DFT results

| Formula | Symmetry | System | Functional | Calculated min. direct gap [eV] | Strain-induced change in total energy [meV/atom] | Applied uniaxial stress (σ > 0 for tension) [GPa] |
|---|---|---|---|---|---|---|
| Ga2SeS | Cm | -2% uniaxial strain along [100] | HSE06+D3 | 2.641 | 2.178 | -1.409 |